First-principles data

Crystal & Symmetry & System & Functional & Remark & Change in strontium 3d binding energy from its perfect-crystal value [eV] \\
\hline
tetragonal TiSrO3 & I4/mcm, #140 & Na replacing Sr next to the H interstitial (Na_Sr–H_i), charge 0, atom: Sr with 1 H at 2.54 Å and 12 O at 2.62 to 2.94 Å, 2.5 Å from the defect & PBEsol ΔSCF on r2SCAN geometries & such values missed their lab check, which had only other elements & 0.04 \\